DFT-PBE gives Ti2WHfSi4 [Pm] a V/N of 15.3 Å³ per atom.